Calculated properties

Bi4SnSiO10 (space group Cm, No. 8) by SCAN (remark: doubtful: it includes the strain energy of another functional's geometry) → mixing energy relative to Bi2SiO5 and Bi2SnO5 in the Cmc21 structure 6.501 meV per atom